DFT results

Task: estimate the r2SCAN+rVV10 result for orthorhombic ordered Mg0.25Zn0.75Te0.5S0.25Se0.25 (Amm2, orthorhombic).
Answer: conduction-band effective mass 0.15 m0

Q: What does DFT-r2SCAN give for tetragonal ordered Cs0.5K1.5Se (P-4m2, tetragonal)?
A: The conduction-band effective mass is 0.34 m0.

Task: estimate the rMGGAC result for tetragonal RbCsGeBr4 (I4mm, tetragonal).
Answer: conduction-band effective mass 0.23 m0

Q: What does DFT-r2SCAN give for rhombohedral Be5Cd2Te7 (R3m, rhombohedral)?
A: The conduction-band effective mass is 0.40 m0.

Task: estimate the TASK result for rhombohedral ordered ZnSe0.8Te0.2 (R3m, rhombohedral).
Answer: conduction-band effective mass 0.16 m0

Task: estimate the WC result for orthorhombic B4P2AsSb (Amm2, orthorhombic) (remark: doubtful).
Answer: conduction-band effective mass 0.33 m0

Q: What does DFT (LDA) give for RhAlCl6 (C2) (remark: doubtful)?
A: The conduction-band effective mass is 1.77 m0.

Task: estimate the MGGAC result for triclinic CuY3S6 (P-1, triclinic).
Answer: conduction-band effective mass 1.43 m0

Q: What does DFT-r2SCAN give for monoclinic Al2ScYN4 (C2/m, monoclinic) (remark: doubtful)?
A: The conduction-band effective mass is 0.36 m0.

Q: What does DFT (LDA) give for monoclinic AlGa2SbAs2 (Cm, monoclinic)?
A: The conduction-band effective mass is 0.05 m0.

Task: estimate the DFT-PBEsol result for cubic VAl2AsO8 (F-43m, cubic).
Answer: conduction-band effective mass 0.42 m0

Task: estimate the mTASK result for Sr3GaPO3 (P63/mmc).
Answer: conduction-band effective mass 0.36 m0

Q: What does r2SCAN+D3(BJ) give for triclinic ordered HfS2Br1.5Cl0.5 (P1, triclinic) (remark: doubtful)?
A: The conduction-band effective mass is 2.50 m0.

Task: estimate the mBJ result for rhombohedral BeMg6Se3Te4 (R3m, rhombohedral).
Answer: conduction-band effective mass 0.26 m0

Task: estimate the optB88-vdW result for trigonal ordered Na0.5Li0.5NbS2 (P-3m1, trigonal).
Answer: conduction-band effective mass 0.61 m0

Task: estimate the DFT-r2SCAN result for Sr4PbSe5 (I4/m) (remark: doubtful: two programs disagree under PBEsol).
Answer: conduction-band effective mass 0.26 m0

Task: estimate the DFT-PBEsol result for hexagonal AuAgI2 (P63/mmc, hexagonal).
Answer: conduction-band effective mass 0.23 m0

Q: What does DFT (LDA) give for tetragonal CaNa2SbH (P4/mmm, tetragonal)?
A: The conduction-band effective mass is 0.36 m0.

Task: estimate the TASK result for cubic ZnPbK2F6 (Fm-3m, cubic).
Answer: conduction-band effective mass 0.75 m0

Q: What does SG4 give for tetragonal Al4NP3 (P-4m2, tetragonal) (remark: doubtful)?
A: The conduction-band effective mass is 0.23 m0.

Q: What does DFT (LDA) give for cubic NbAlO4 (F-43m, cubic)?
A: The conduction-band effective mass is 2.23 m0.

Task: estimate the mTASK result for trigonal ordered Sc0.125Ga0.375Al0.5N (P3m1, trigonal).
Answer: conduction-band effective mass 0.97 m0

Q: What does DFT-PBEsol give for monoclinic MnCaS2O8 (C2/m, monoclinic)?
A: The conduction-band effective mass is 2.49 m0.

Task: estimate the PBEsol+SOC result for MnSiO3 (R-3) (remark: doubtful).
Answer: conduction-band effective mass 8.57 m0

Task: estimate the DFT-PBEsol result for tetragonal CdNaRbTe2 (I-4m2, tetragonal).
Answer: conduction-band effective mass 0.14 m0

Q: What does DFT-PBEsol give for rhombohedral AlLuIn2S6 (R3, rhombohedral)?
A: The conduction-band effective mass is 0.22 m0.

Q: What does r2SCAN+rVV10 give for trigonal MnBaCs2Br6 (P-3m1, trigonal)?
A: The conduction-band effective mass is 1.29 m0.

Task: estimate the DFT-r2SCAN result for orthorhombic ordered Mg0.5Cd0.25Zn0.25Se (Amm2, orthorhombic).
Answer: conduction-band effective mass 0.17 m0

Q: What does rMS-RPBEl give for Ca2CrMoO8 (I-4m2)?
A: The conduction-band effective mass is 2.36 m0.

Task: estimate the r2SCAN+D3(BJ)-ATM result for trigonal Zn3Hg2MgS6 (P3m1, trigonal).
Answer: conduction-band effective mass 0.16 m0

Q: What does DFT-r2SCAN give for tetragonal ordered Sn0.5Si0.5S2 (I-4, tetragonal) (remark: doubtful)?
A: The conduction-band effective mass is 0.51 m0.

Task: estimate the DFT-r2SCAN result for tetragonal BeNaP (P4/nmm, tetragonal).
Answer: conduction-band effective mass 0.45 m0